formula	case	theory	remark	energy of mixing from Sb2S3 and Sb2Se3 as such sheets [meV/atom]
Sb2Se2S	sheet	PET-OMAD-S (machine-learned potential)	doubtful: it relaxed to a cell whose proportions differ from the given one's by over 8%	5.184